Computed values

Calculations on Ti2V2C3 in R-3m with GGA-PBEsol yield a density of 5.41 g/cm³, an energy above competing phases of 32 meV/atom and a states at Fermi level of 0.33 per eV per atom.